{"compound": "VPdAu", "space_group": "C2/c", "method": "r²SCAN", "net magnetic moment μ [Bohr magnetons per atom]": 0.00}